{"compound": "lithium thorium arsenide (Li₂ThAs₂)", "space_group": "P3̄m1, #164", "method": "HSE06", "calculated minimum direct band gap [eV]": 1.82, "ρ [g/cc]": 5.93, "signed distance to the hull of all other phases (positive above) [meV/atom]": -23}
{"compound": "Cl1 In1 Se1", "space_group": "P2₁/m, #11", "method": "HSE06", "calculated minimum direct band gap [eV]": 2.39}
{"compound": "cesium thallium fluoride (Cs₃TlF₆)", "space_group": "P2₁/c, #14", "method": "HSE06", "calculated minimum direct band gap [eV]": 5.99}
{"compound": "Al1 In3 Se5 Te1", "space_group": "Pm, #6", "method": "r2SCAN+rVV10", "calculated minimum direct band gap [eV]": 0.40}
{"compound": "Ca2SbN3", "space_group": "C2/m", "method": "HSE06", "calculated minimum direct band gap [eV]": 2.32}
{"compound": "Be3 Mg4 O13 Si3", "space_group": "P4̄3n, #218", "method": "r2SCAN+rVV10", "calculated minimum direct band gap [eV]": 4.93}
{"compound": "Ge2S3", "space_group": "P-31m", "method": "HSE06", "calculated minimum direct band gap [eV]": 2.62}
{"compound": "barium beryllium phosphide (Ba₂BeP₂)", "space_group": "Ibam, #72", "method": "HSE06", "calculated minimum direct band gap [eV]": 1.17}